GGA-PBEsol run on V3NbFe2 (space group P4/mmm) finished: polycrystalline shear wave velocity = 2.177 km s⁻¹, elastic Debye temperature θD = 314.7 K
PET-OMat-S (machine-learned potential) run on Ag2CdGeSeTe3 (space group Aem2), Cm order with 42% unlike pairs finished: polycrystalline shear wave velocity = 1.545 km s⁻¹, elastic Debye temperature θD = 163.4 K
GGA-PBEsol run on VCu2 (space group Immm) finished: polycrystalline shear wave velocity = 2.446 km s⁻¹, elastic Debye temperature θD = 360.8 K
GGA-PBEsol run on manganese metagermanate (space group R32) (remark: not the ground state) finished: polycrystalline shear wave velocity = 3.377 km s⁻¹, elastic Debye temperature θD = 518.9 K; vs lab value: MnGeO3 (ilmenite structure, R-3): transverse speed of sound 3.61 km/s (polycrystal); MnGeO3 (orthopyroxene (enstatite type), Pbca): Debye temperature 230 K (calorimetric, from heat capacity between 15.6 and 29 K)
MACE-MPA-0 (machine-learned potential) run on Ag2CuPS4 (space group Ama2) finished: polycrystalline shear wave velocity = 1.864 km s⁻¹, elastic Debye temperature θD = 228.6 K
PET-MAD-S 1.6 (machine-learned potential) run on CsLaPbF6 (space group P321), P3 order with 40% unlike pairs finished: polycrystalline shear wave velocity = 1.895 km s⁻¹, elastic Debye temperature θD = 243.7 K
Stillinger-Weber (force field) run on ordered Hg0.5Zn0.5Se (space group Cm), Cm order with 54% unlike pairs finished: polycrystalline shear wave velocity = 1.811 km s⁻¹, elastic Debye temperature θD = 205.9 K
GGA-PBEsol run on Mn3Fe2Pt (space group P3m1) (remark: not the ground state; doubtful) finished: polycrystalline shear wave velocity = 3.495 km s⁻¹, elastic Debye temperature θD = 513.3 K
GGA-PBEsol run on PtAg3 (space group P63/mmc), started as P63/mmc finished: polycrystalline shear wave velocity = 1.613 km s⁻¹, elastic Debye temperature θD = 208.1 K
PET-OMat-S (machine-learned potential) run on PbCd2ZnSe4 (space group P1) finished: polycrystalline shear wave velocity = 1.431 km s⁻¹, elastic Debye temperature θD = 157.6 K
GGA-PBEsol run on ordered LiGaSe1.5Te0.5 (space group C2) finished: polycrystalline shear wave velocity = 1.902 km s⁻¹, elastic Debye temperature θD = 218.0 K
r²SCAN run on Sr2RhMnN (space group P4/mmm) finished: polycrystalline shear wave velocity = 2.576 km s⁻¹, elastic Debye temperature θD = 302.4 K